Calculated properties

r²SCAN run on ordered InP0.2Sb0.8 in R3m, rhombohedral, (0001) plane strained biaxially by +1.5% finished: strain normal to the (0001) plane = -0.869 %
r²SCAN run on LaNiAl4Ge2 in R-3m, rhombohedral, (0001) plane strained biaxially by -2% finished: strain normal to the (0001) plane = 1.120 %